Calculated properties

LaCrRuO6 (lanthanum chromium ruthenium oxide) (No. 2); r2SCAN+U and HSE06; electronic contribution to the dielectric constant: 5.74; ionic dielectric constant: 17.6; index of refraction (n): 2.40; n_max − n_min: 0.497; reflectance R (hν < E_g): 0.169; electronic polarizability: 17.1 Å³ per formula unit
ruarsite (RuAsS) (P21/c); HSE06; electronic contribution to the dielectric constant: 15.6; index of refraction (n): 3.95; n_max − n_min: 0.186; reflectance R (hν < E_g): 0.355; electronic polarizability: 9.65 Å³ per formula unit
CsPb(CO3)F (P-6m2); r²SCAN (remark: has imaginary modes); electronic contribution to the dielectric constant: 3.16; index of refraction (n): 1.78; n_max − n_min: 0.139; reflectance R (hν < E_g): 0.078; electronic polarizability: 12.6 Å³ per formula unit; ω_LO,max: 1479 cm-1
BaAu2F12 (barium gold fluoride) (No. 215); HSE06; electronic contribution to the dielectric constant: 2.25; index of refraction (n): 1.50; n_max − n_min: 0.000; reflectance R (hν < E_g): 0.040; electronic polarizability: 19.0 Å³ per formula unit
CsBrO3 (No. 160); HSE06; electronic contribution to the dielectric constant: 2.64; index of refraction (n): 1.62; n_max − n_min: 0.119; reflectance R (hν < E_g): 0.057; electronic polarizability: 8.50 Å³ per formula unit; vs experimental value: refractive index 1.608 (hexagonal, at 589 nm, in the basal plane)
CoIn2GeO6 (No. 146); r2SCAN+U and HSE06; electronic contribution to the dielectric constant: 4.15; ionic dielectric constant: 8.64; index of refraction (n): 2.04; n_max − n_min: 0.061; reflectance R (hν < E_g): 0.117; electronic polarizability: 13.6 Å³ per formula unit
Cs2LiPO4 (No. 36); HSE06; electronic contribution to the dielectric constant: 2.59; index of refraction (n): 1.61; n_max − n_min: 0.018; reflectance R (hν < E_g): 0.055; electronic polarizability: 11.7 Å³ per formula unit
Ba3Ir2O9 (barium iridium oxide) (No. 167); HSE06; electronic contribution to the dielectric constant: 4.90; index of refraction (n): 2.21; n_max − n_min: 0.154; reflectance R (hν < E_g): 0.143; electronic polarizability: 27.6 Å³ per formula unit